According to RPBE//rev-vdW-DF2, *CH3NH2 → *CH3NH + *H over Mo(110) has an activation energy from the adsorbed reactant of 0.91 eV and an ETS − E(gas-phase reactant) of 0.25 eV.

At the RPBE//rev-vdW-DF2 level, the reaction Ru(C2H5)Cp(CO)2* → Ru(cyclo[CCHCHCHCH])(C2H5)(CO)2* + H* on Ru(10-15) precovered with 8.9 NH per nm² (1.69 nm² cell) (remark: the reactant is unbound in this method, so this means little) shows an activation energy from the adsorbed reactant of 1.05 eV.